Simulation summary

crystal & symmetry & theory & remark & result \\
\hline
LiOH·2H2O & Pm & r²SCAN+D4 & - & theoretical energy gap 5.18 eV \\
Os$_{2}$LaAs$_{2}$ & I4/mmm, #139 & r²SCAN & - & magnetization M 0.00 Bohr magnetons per atom \\
WScO$_{4}$ & P2$_{1}$, #4 & r²SCAN+U & the magnetic order is undecided & maximum local magnetic moment 0.47 Bohr magnetons; volume magnetization μ$_{0M}$ 0.17 T; energy advantage of parallel spin alignment over the best alternative arrangement 0.0 meV per magnetic atom \\
InBa$_{2}$Br$_{5}$ & I4/mcm, #140 & r²SCAN+rVV10 & - & V/N 33.9 A^3/atom \\